First-principles data

compound; case; theory; remark; result
clean Ru(0001); "Co(CO)3(NO) adsorbed on a full inhibitor layer of (dimethylamino)trimethylsilane (bound by SiMe3(NMe2) → SiC5H14N* + ½ H2; 1.9 per nm²), 1.57 nm² of surface per supercell"; r2SCAN+rVV10; it binds more strongly between the inhibitors; "smallest separation between an C atom of the molecule and an H atom of an inhibitor 2.74 Å; Co height of the precursor above the pristine layer's top heavy atom 2.3 Å; net Bader charge of the adsorbed molecule -0.12 e"
TiN (100), bare; "(1,3-cyclohexadiene)(p-cymene)ruthenium adsorbed on a full inhibitor layer of acetic acid (bound by AcOH → C2H3O2* + ½ H2; 5.6 per nm²), 1.78 nm² of surface per supercell"; r2SCAN+rVV10; -; "smallest separation between an C atom of the molecule and an H atom of an inhibitor 2.57 Å; Ru height of the precursor above the pristine layer's top heavy atom 3.2 Å; net Bader charge of the adsorbed molecule 0.02 e"